TiBi3O7 (C2221); r2SCAN meta-GGA; electrons per atom (filled shells, O 2p) 4.9; band centre from the Fermi level (filled shells, O 2p) -2.99 eV